Simulation summary

At the HSE06 hybrid DFT level, TaMo2Si6 (C222) shows a calculated E_gap of 0.0 eV.

According to DFT-LDA, LaSb2B2N (I4/mmm) has a calculated E_gap of 0.0 eV.

According to OFR2, rock-salt TaC (Fm-3m) (+4.5% uniaxial strain along [110]) has a calculated E_gap of 0.0 eV.

At the HISS+SOC level, Cu3In (P63/mmc) shows a calculated E_gap of 0.0 eV.

At the r2SCAN meta-GGA level, HfZrCN (Pmn21) (on the lattice of HfMoCN) shows a calculated E_gap of 0.0 eV.

According to DFT (PBEsol), NiAs-type PtSn ((11-20)-plane biaxial strain: +0.8%) has a calculated E_gap of 0.0 eV. In the lab, unstrained PtSn (B8_1, P63/mmc) shows a band gap of 0 eV (a metal, no gap).

At the HISS level, FrAgF5 (C2/m) (-1% biaxial strain in the (010) plane) shows a calculated E_gap of 0.0 eV.

According to TM, Cu3TaS3Te (R3m) ([0001], [1-100] shear strain component = +1.12%) has a calculated E_gap of 1.5 eV.

At the r2SCAN+rVV10 level, W2V3C5 (P-6m2) shows a calculated E_gap of 0.0 eV.

According to TM, PtNO2F6 (Cmmm) (under 1 GPa) has a calculated E_gap of 0.0 eV.

According to LAK, TiPdGe (P-62m) has a calculated E_gap of 0.0 eV.

At the WC level, Pt4S7Te (R3m) shows a calculated E_gap of 0.8 eV.

According to r2SCAN meta-GGA, V4GaGe (P4/mmm) has a calculated E_gap of 0.0 eV.

At the vdW-DF-C09 level, Al7P2AsSb4 (R3m) (on the lattice of Ga7P2AsSb4) shows a calculated E_gap of 0.5 eV.

At the DFT-LDA level, NbN (Pm-3m) (at the lattice parameters of NbO) shows a calculated E_gap of 0.0 eV. Experimentally, unstrained NbN (phase not stated) has a band gap of 0 eV (a metal, no gap).

At the HSE06 hybrid DFT level, Rb2PdAsP (P21/m) ((001)-plane biaxial strain: -2.4%) shows a calculated E_gap of 1.6 eV.

At the DFT (PBEsol) level, CaIn2SiGe (C2/m) shows a calculated E_gap of 0.0 eV.

According to HSE06 hybrid DFT, RuCuZn (P4/nmm) has a calculated E_gap of 0.0 eV.

According to TPSSh, C2BiO3 (C2/m) ((100)-plane biaxial strain: -0.8%) has a calculated E_gap of 3.2 eV.

According to optB88-vdW, RbKAuAs (P21/m) has a calculated E_gap of 1.0 eV.

According to BEEF-vdW, WNi6In (P4/mmm) has a calculated E_gap of 0.0 eV.

At the rVV10 level, Cd3ZnTe4 (I-42m) shows a calculated E_gap of 0.5 eV.

According to r2SCAN+SOC, SrZn4Si3 (P4/mmm) has a calculated E_gap of 0.0 eV.

According to HSEsol, MoRu2Ni (P-6m2) has a calculated E_gap of 0.0 eV.

According to BLYP, CsAgCdTe2 (I-4m2) has a calculated E_gap of 1.0 eV.

According to DD-r2SCANH+SOC, SrGaAlTe4 (P4/nbm) has a calculated E_gap of 1.8 eV.

At the HSE06 hybrid DFT level, SrBiBS4 (C2/m) ((100)-plane biaxial strain: +1.2%) shows a calculated E_gap of 2.6 eV.

At the HSE06 hybrid DFT level, Ca3La3Rh3PdPt2 (C2) shows a calculated E_gap of 0.0 eV.

According to optB86b-vdW, RbKCd2As2 (C2/m) has a calculated E_gap of 0.0 eV.

At the HSE06 hybrid DFT level, B19 TiPt (Pmma) (+3% uniaxial strain along [001]) shows a calculated E_gap of 0.0 eV.

According to r2SCAN+D4, B3 BeSe (under 5 GPa) has a calculated E_gap of 3.0 eV. Experimentally, BeSe (adamantine, F-43m) at ambient pressure has a band gap of 4.3 eV (300 K).

According to Hartree-Fock, SrLa2SnO6 (R3) (under 4 GPa) has a calculated E_gap of 13.6 eV.